Calculated properties

Calculations on monoclinic ZrAsSe in No. 12 with r²SCAN+rVV10 yield an E_f of -1.24 eV atom⁻¹.
Calculations on MgCr2O4 in Cmcm with r²SCAN+U yield an E_f of -2.52 eV atom⁻¹. Experimentally, MgCr2O4 (Fd-3m) has a formation enthalpy of -418.54 kcal/mol (298 K).
With HSE, we obtain for monoclinic La2MgGeO6 in No. 14 an E_f of -2.95 eV atom⁻¹.
Calculations on orthorhombic PrCu2Al in No. 63 with r²SCAN yield an E_f of -0.28 eV atom⁻¹.